{"compound": "3C-SiC", "method": "rev-vdW-DF2", "remark": "doubtful: it includes the strain energy of another functional's geometry", "energy difference ΔE with respect to the R3m phase [meV atom⁻¹]": -0.04}